First-principles data

Formula	Case	Theory	Remark	Result
gaseous AuF⁻	doublet, anion of: gold monofluoride	ωB97X-D3(BJ)	-	zero point energy (ZPE) 0.023 eV; vibrational wavenumber in the harmonic approximation 372 cm-1
gaseous SOF3⁻	singlet, anion of: trifluorooxosulfur	ωB97X-D3(BJ)	-	zero point energy (ZPE) 0.294 eV; lowest vibrational frequency in the harmonic approximation 223 cm-1; highest harmonic vibrational frequency 1277 cm-1
gaseous GaH3(NHMe2)⁺	doublet, in loosely held pieces, cation of: (dimethylamine)trihydridogallium	ωB97X-D3(BJ)	-	zero point energy (ZPE) 3.265 eV
gaseous GeI3⁺	singlet, cation of: triiodogermyl radical	ωB97X-D3(BJ)	-	zero point energy (ZPE) 0.070 eV
gaseous B(NHMe)3⁺	doublet, cation of: tris(methylamino)borane	ωB97X-D3(BJ)	-	zero point energy (ZPE) 4.602 eV
gaseous OsS	name: osmium monosulfide	ωB97X-D3(BJ)	-	zero point energy (ZPE) 0.035 eV; vibrational wavenumber in the harmonic approximation 570 cm-1
gaseous SiH3(CH2tBu)	name: (neopentyl)silane	ωB97X-D3(BJ)	-	zero point energy (ZPE) 4.785 eV
gaseous TiH3⁺	triplet, rearranged, cation of: titanium trihydride	ωB97X-D3(BJ)	-	zero point energy (ZPE) 0.514 eV
gaseous GeCl2(OH)	name: dichloro(hydroxo)germanium	ωB97X-D3(BJ)	-	zero point energy (ZPE) 0.441 eV; lowest vibrational frequency in the harmonic approximation 130 cm-1; highest harmonic vibrational frequency 3864 cm-1
gaseous SiMe2I⁻	singlet, anion of: iododimethylsilicon	ωB97X-D3(BJ)	-	zero point energy (ZPE) 2.001 eV
gaseous SbOCl⁻	doublet, anion of: chlorooxoantimony	ωB97X-D3(BJ)	-	zero point energy (ZPE) 0.078 eV
gaseous Mo(C2H4)(CO)2	name: dicarbonyl(ethylene)molybdenum	ωB97X-D3(BJ)	-	zero point energy (ZPE) 1.916 eV
gaseous SnCl3(NEt2)⁺	doublet, cation of: trichloro(diethylamido)tin	ωB97X-D3(BJ)	the ion is at best metastable	zero point energy (ZPE) 3.887 eV
gaseous SiCl3Br⁺	doublet, cation of: bromotrichlorosilane	ωB97X-D3(BJ)	-	zero point energy (ZPE) 0.184 eV; lowest vibrational frequency in the harmonic approximation 105 cm-1; highest harmonic vibrational frequency 730 cm-1
gaseous VI⁺	quartet, cation of: vanadium monoiodide	ωB97X-D3(BJ)	-	zero point energy (ZPE) 0.020 eV; vibrational wavenumber in the harmonic approximation 329 cm-1
gaseous ZrCl3(OPh)⁻	doublet, anion of: trichloro(phenoxo)zirconium	ωB97X-D3(BJ)	-	zero point energy (ZPE) 2.661 eV